Computed values

formula, case, theory, remark, result
clean (0001) surface of ruthenium, "surface Ru atom (bonded to H and 9 Ru, and to C of the adsorbate; level with the adsorbate-free surface's top heavy atom; one of 2 alike) beside reacted SiMe3F (split into C2H6FSi (on Ru) and CH3 (on Ru)), at a coverage of 0.99/nm²", r2SCAN on r2SCAN+rVV10 geometries, other products may be lower, "net Bader charge of the ruthenium atom in the ground state 0.04 e; Bader charge on Ru in the core-hole state, including the charge of the hole -0.23 e"
bare RuAl(110), "surface Ru atom (bonded to 6 Al and 4 Ru, and to C and O of the adsorbate; 0.1 Å above the adsorbate-free surface's top heavy atom; one of 3 alike) beside intact adsorbed W(CO)6, coverage 1.00 per nm²", r2SCAN on r2SCAN+rVV10 geometries, "at best metastable, as a reacted form is lower", "net Bader charge of the ruthenium atom in the ground state -1.41 e; Bader charge on Ru in the core-hole state, including the charge of the hole -1.31 e; initial-state Ru 3d5/2 CLS range over like atoms (max − min) 0.12 eV"